Simulation summary

## Mg9In2Sn (P4/mmm)
r2SCAN meta-GGA results
mean Bader charge (Mg): 1.15 e
mean Bader charge (In): -3.49 e
mean Bader charge (Sn): -3.41 e

## Ba4RhPd (P2_1/c)
r2SCAN meta-GGA results
mean Bader charge (Ba): 0.90 e
mean Bader charge (Rh): -1.94 e
mean Bader charge (Pd): -1.68 e

## C14H20Se4 (P2_1/c)
r2SCAN+rVV10 results
mean Bader charge (C): -0.15 e
mean Bader charge (H): 0.02 e
mean Bader charge (Se): 0.41 e

## EuAl2As2O7 (R32)
r2SCAN meta-GGA results
mean Bader charge (Eu): 1.70 e
mean Bader charge (Al): 2.56 e
mean Bader charge (As): 1.77 e
mean Bader charge (O): -1.48 e

## Ti2Te3 (P2_1/m)
r2SCAN+rVV10 results
mean Bader charge (Ti): 1.40 e
mean Bader charge (Te): -0.93 e

## vanadium disulfide (R3m)
r2SCAN+rVV10 results
mean Bader charge (V): 1.51 e
mean Bader charge (S): -0.76 e

## Sr3Mg2Sn9 (Immm)
r2SCAN meta-GGA results
mean Bader charge (Sr): 1.37 e
mean Bader charge (Mg): 1.44 e
mean Bader charge (Sn): -0.78 e

## Tl2PbPo2 (R-3m)
r2SCAN+rVV10 results
mean Bader charge (Tl): 0.29 e
mean Bader charge (Pb): 0.63 e
mean Bader charge (Po): -0.60 e

## SrRuGe (P4/nmm)
r2SCAN+rVV10 results
mean Bader charge (Sr): 1.28 e
mean Bader charge (Ru): -0.65 e
mean Bader charge (Ge): -0.63 e

## Hf4Pd15Au (P4/mmm)
r2SCAN meta-GGA results
mean Bader charge (Hf): 1.85 e
mean Bader charge (Pd): -0.48 e
mean Bader charge (Au): -0.23 e

## BaPdAgSb2 (P4/nmm)
r2SCAN+rVV10 results
mean Bader charge (Ba): 1.30 e
mean Bader charge (Pd): -0.53 e
mean Bader charge (Ag): -0.31 e
mean Bader charge (Sb): -0.23 e

## Zr4IrZn (I422)
r2SCAN meta-GGA results
mean Bader charge (Zr): 0.84 e
mean Bader charge (Ir): -2.25 e
mean Bader charge (Zn): -1.10 e

## Rb2OsCl5F (I4mm)
r2SCAN+rVV10 results
mean Bader charge (Rb): 0.88 e
mean Bader charge (Os): 1.67 e
mean Bader charge (Cl): -0.56 e
mean Bader charge (F): -0.64 e

## Li2YbGeOS3 (Cm)
r2SCAN meta-GGA results
mean Bader charge (Li): 0.89 e
mean Bader charge (Yb): 1.59 e
mean Bader charge (Ge): 1.66 e
mean Bader charge (O): -1.42 e
mean Bader charge (S): -1.20 e

## RhAu3Zn6 (P21/m)
r2SCAN meta-GGA results
mean Bader charge (Rh): -0.69 e
mean Bader charge (Au): -0.64 e
mean Bader charge (Zn): 0.44 e

## YSc6Hf2 (P-6m2)
r2SCAN meta-GGA results
mean Bader charge (Sc): 0.54 e
mean Bader charge (Hf): -1.36 e